First-principles data

| formula | space group | case | method | remark | result |
|---|---|---|---|---|---|
| Al(C<sub>2</sub>H<sub>5</sub>)<sub>3</sub>* → Al(C<sub>2</sub>H<sub>5</sub>)<sub>2</sub>* + C<sub>2</sub>H<sub>5</sub>* on Al/Ir-terminated IrAl(110) with 15.6 Ir/nm² preadsorbed | - | surface cell area 1.02 nm² | r²SCAN+rVV10//rev-vdW-DF2 | the same calculation in rev-vdW-DF2 missed its lab check on clean surfaces' barriers; a bond is so stretched that an adsorbate may be little more than its pieces; an adsorbed state may be short-lived; it may split as it lands; no saddle, as the path falls straight to the products | energy of the highest point on the proposed path relative to the adsorbed reactant 0.03 eV |
| In<sub>2</sub>O<sub>3</sub>:Cl (Ia-3, [Cl] = 4.8×10²⁰ cm⁻³, 1.04% of O sites) | - | neutral dopants on a regular lattice, r2SCAN cell of the dopant-free crystal, SOC off | LAK on r²SCAN geometries | not checked against measurements | electron–dopant scattering potential (rms matrix element × cell volume) for states 0.54 Å⁻¹ apart and 0.99 eV from the band edge 15 eV Å³ |
| reaction ZrCpCl3(g) + 23/3 SiH2Cl2(g) → ZrSi2(s) + 17/3 SiCl2(g) + 5/2 C2H4(g) + 5/3 H2(g) + 7 HCl(g) | - | - | rev-vdW-DF2 | this method missed its lab check, putting depositions too far uphill | reaction energy from total electronic energies 14.12 eV; reaction free energy at 200 °C with each gas at 1 bar 8.37 eV; reaction free energy at 300 °C with each gas at 1 bar 7.23 eV; reaction free energy at 400 °C with each gas at 1 bar 6.09 eV |
| hexagonal La2O3 | P-3m1 | N on O's site next to Si on La's site, charge +2, at a 4-fold site of O, C1 symmetry | PBEsol at r²SCAN's lattice | - | average Si–O bond length over 3 bonds to the defect Si 1.678 Å; nitrogen–oxygen bond distance in the defect center 1.506 Å |
| bare WC(0001), ending in W | - | ordered monolayer of the carboxylic acid C19H38O2 (R-COOH → RCOO* + ½ H2, R = octadecyl), 4.55 molecules per nm², 1 per cell | rev-vdW-DF2 | not checked against measurements; a carboxylate has bent over, and binds through its carbon too | monolayer formation energy per molecule from the uncoated substrate and the vapor (negative values favorable) -3.50 eV; grafting energy per unit area from the vapour onto the ungrafted surface (negative = favourable) -15.9 eV/nm² |
| amorphous InGaZnO_x (In/Ga/Zn molar ratio 2/1/3) | - | O atom (bonded to 1 Ga and 3 Zn; 3.45 Å from the defect) at interstitial H (charge -1; as a hydroxyl; nearest metals Zn at 2.5 Å, Ga at 2.7 Å, Zn at 2.7 Å, In at 2.9 Å and In at 2.9 Å) | HSE06 on r²SCAN geometries | such values missed their lab check; a learned potential made the glass; it may ionize in a larger cell; metals trap two of the electrons, and in HSE06 such forms are almost never as stable as charge +1; includes a lasting rearrangement of the glass | ¹⁷O quadrupolar coupling constant C_Q -2.77 MHz |
| aqueous conversion of [Co(C2HO4)(H2O)5]²⁺ (octahedral, singlet, ligand bound by 1 carboxyl O, protonated at carboxyl O) to [Co(C2HO4)(H2O)4]²⁺ (octahedral, quintet, ligand bound by 2 carboxyl O, protonated at carboxyl O) | - | balanced by liquid water; ligand, in any protonation state: oxalate | PBE0-D3(BJ)/SMD//B3LYP-D4 with no outer waters | not checked against measurements | standard Gibbs free energy change at 25 °C 6.1 kJ/mol |
| 3C-SiC | - | Ga substituting for Si, 3C polytype, charge 0, spin 1/2, about C3v symmetry, nucleus: C with 4 Si at 1.88 to 1.89 Å, 6.31 Å from the atom with the most spin, mean of 3 alike | HSE06 | - | isotropic ¹³C hyperfine coupling constant 2.17 MHz; axial component b of the carbon-13 hyperfine tensor (A∥ = a + 2b) 1.76 MHz; Voronoi spin population of the atom 0.015 electrons; atomic s spin population ρ<sub>s</sub> (PAW sphere) 0.001 electrons; net p-electron spin within the atom's projector augmented-wave sphere 0.010 electrons |
| BCl<sub>3</sub> adsorbate on a bare diamond(100) slab, symmetric (2×1) dimer reconstruction | - | adsorbed as the whole molecule, 0.99 per square nanometre | r²SCAN+rVV10 | a lower magnetic state wasn't used; at best metastable, as a reacted form is lower in r2SCAN+rVV10 | total Bader charge summed over the adsorbate atoms, net of nuclear charge -0.01 e; adsorbate-induced shift of the vacuum level -0.10 eV |
| bond scission step c-[C(CH<sub>3</sub>)(SiI)CHCHCHCH]* → c-[C(CH<sub>3</sub>)(Si)CHCHCHCH]* + I* on the Sc/Si termination of ScSi(010) (lattice constants c < a < b) | - | - | RPBE//rev-vdW-DF2 | not checked against measurements | reaction energy for separately adsorbed reactants and products -2.81 eV |
| NH<sub>3</sub>* → NH<sub>2</sub>* + H* on Mo(321) precovered with 3.0 (CH<sub>3</sub>)<sub>3</sub>CN/nm² | - | surface cell area 1.67 nm² | harmonic transition-state theory on rev-vdW-DF2 | this method missed its lab check on clean surfaces' barriers; the layer has a lower arrangement that the search missed; counts from the reactant's rearranged layer; the top may be too high, as its layer is in a higher form than the reactant's; the search may have missed a lower arrangement of the layer; any barrier to entering the layer is left out | base-10 logarithm of the reaction probability per incident gas molecule at 300 °C, if not blocked by the layer -0.2 |
| TiO<sub>2</sub>(001) (anatase, initially bare) after HCl adsorption to a surface coverage of 5.5 per square nanometer | - | removal of one surface atom as TiCl4(g), 1.28 nm² surface cell | RPBE//r²SCAN+rVV10 | not checked against measurements; a rebuilt layer, which a real surface needn't reach; an upper bound; the starting surface has a lower form | E<sub>removal</sub> (easiest site found, any ligands from the surface) 0.67 eV |
| the gas-phase dissociative ionization e⁻ + Pd(OH)(Me-amd) → Pd(OH) + Me-amd⁺ (rearranged) + 2 e⁻ | - | Me-amd: N,N'-dimethylacetamidinato | r²SCAN-D4//ωB97X-D3(BJ) | not checked against measurements | thermochemical onset at 0 K 11.22 eV |
| (10-10) surface of GaN with one NH<sub>2</sub> group bound to each outermost gallium atom and one hydrogen atom to each outermost nitrogen atom | - | C atom (in C5H7O2, which has no bond to the surface; bonded to O and 2 C; one of 2 alike) of reacted acetylacetone (enol) (split into C5H7O2 (with no bond to the surface) and H (on N)), surface concentration Γ = 1.01 nm⁻² | PBEsol ΔSCF on r²SCAN+rVV10 geometries | its lab check passed, but had no case like this; other products may be lower | C 1s BE (vs. E<sub>vac</sub> of the adsorbate-free surface, one-point calibration to experiment) 290.74 eV |
| tantalum aluminum carbide (Ta<sub>2</sub>AlC) | No. 194 | Ti substituting for Al | PBEsol on r²SCAN geometries | not checked against measurements | solution energy of Ti relative to bulk Ti and bulk Al 0.54 eV |
| Tm-doped polar orthorhombic Hf<sub>0.5</sub>Zr<sub>0.5</sub>O<sub>2</sub> (Pca2₁) with Tm on 12.5% of cation sites and charge-compensating vacancies on 3.12% of O sites | - | fully relaxed, single Hf<sub>14</sub>Zr<sub>14</sub>Tm<sub>4</sub>O<sub>62</sub> SQS | HSE06 | - | direction-averaged clamped-strain static permittivity 24.0; low-frequency dielectric constant along [100], the long axis, at constant strain 20.0; strain-clamped static dielectric constant ε<sub>bb</sub> 23.7; static dielectric constant along the polar c axis at fixed strain 28.2 |
| Mn_5/ML-MoSe<sub>2</sub> (ML = monolayer) | - | lowest total energy among the structures sampled, no cluster-surface reaction | r²SCAN+rVV10 | this method missed its lab check; rests on an intact structure that is metastable against reacting with the surface; its magnetic state differs between methods | energy released per atom when isolated adatoms aggregate into the cluster (positive if exothermic) 0.80 eV; single-atom removal energy, referenced to an isolated adatom on the surface 1.16 eV; average binding energy per atom of the supported cluster, free-atom reference (positive = bound) 1.68 eV; ΔE of fission into supported clusters of size 3 and 2 1.65 eV |
| carbon-doped oxide (SiCOH) with one CH3 per Si (amorphous Si<sub>22</sub>C<sub>22</sub>O<sub>33</sub>H<sub>66</sub> model) | - | reaction Si-O + H2S → Si-SH + H-O of one molecule with one Si-O bond, unreacted molecule next to one representative bond, d(Si–O) = 1.63 Å, ∠Si–O–Si = 133°, attacked Si bound to 3 O + 1 C, leaving O to 2 Si | r²SCAN+rVV10 | the glass is a bond-switching model | net atomic charge on the attacked Si (Bader) 3.15 e; leaving O Bader charge -1.64 e; Bader charge on the S atom of the molecule 0.04 e; partial charge (Bader) on the transferred H -0.03 e |
| gas-phase dissociative ionization e⁻ + Mg(OiPr)2 → Mg(OiPr) + OiPr⁺ (rearranged) + 2 e⁻ | - | - | B2GP-PLYP-D3(BJ)//ωB97X-D3(BJ) | not checked against measurements | thermochemical onset at 0 K 9.70 eV |
| amorphous In-Zn-O with In:Zn = 1:3 | - | Zn atom (bonded to 4 O at 1.95 to 2.03 Å), sample 6, generated by quenching, no defect introduced | LAK on r²SCAN geometries | such values missed their lab check; a learned potential made the glass | ⁶⁷Zn quadrupolar coupling constant C_Q -20.9 MHz |
| gallium arsenide (GaAs) | No. 216 | Ga vacancy at the Ga-type core of the Frank partial of vacancy character, 1/3⟨111⟩ partial dislocation, line along ⟨110⟩, fault in the (111) plane, core configuration of lowest energy found, periodic images of the defect 16.0 Å apart along the line | HSE06 on r²SCAN geometries | not checked against measurements; includes the potential of a charged line, which depends on the cell | ε(+1/-1) − E<sub>VBM</sub>,bulk at the core 0.42 eV |
| Si(100)-(2×1), with one H on each dimer atom | - | etch step (*Si)2(*SiH)SiH + H2O2(g) → (*Si)(*SiH)SiH(OH) + *Si(OH) (H2O2 breaking the Si-Si back bond; biaxially strained by -2%), 1.14 nm² cell | HSE06-D3(BJ)//r²SCAN+rVV10 | its k-points omit Γ, so the gap may be too wide | calculated E<sub>gap</sub> (thin slab, incl. surface states, before reaction) 2.11 eV; energy of the highest occupied state of the initial slab, referenced to vacuum -5.29 eV; pre-reaction lowest unoccupied energy level of the slab with respect to vacuum -3.18 eV; calculated thin-slab band gap including surface states after the reaction step and removal of any gaseous product 2.12 eV; E<sub>HOMO</sub> − E<sub>vac</sub> of the slab (after the step, any gaseous product desorbed) -5.14 eV; position of the slab's lowest empty electronic level after the step and loss of any gaseous product (vacuum level set to zero) -3.02 eV |
| surface reaction SiHCl<sub>3</sub>* → SiCl<sub>3</sub>* + H* on silicon-terminated NbSi<sub>2</sub>(10-12) precovered with 7.8 CH<sub>3</sub>/nm² | - | surface cell area 1.53 nm² | harmonic transition-state theory on RPBE//rev-vdW-DF2 | the surface itself rearranges; the layer rearranges into a higher form than its reference, and a lower one may exist; may include a further rebuilding of the surface; the saddle is mainly another motion than the bond's breaking; may be too fast, as any rise to the separated fragments isn't counted | base-10 logarithm of the reaction probability per incident gas molecule at 300 °C, if not blocked by the layer -23.2 |
| TiN(111) covered by 2/3 ML O + 1/3 ML OH, both on the N sites that continue the bulk lattice | - | F atom (bonded to C; one of 2 alike) of intact adsorbed CF2, surface concentration Γ = 1.08 nm⁻² | r²SCAN on r²SCAN+rVV10 geometries | an idealized termination; at best metastable, as a reacted form is lower | initial-state Bader charge of F (no core hole) -0.68 e; Bader charge of F with the core hole (hole charge included) 0.03 e; increase in the adsorbate's Bader electron population with the core hole (an overestimate of the charge transfer) 0.47 |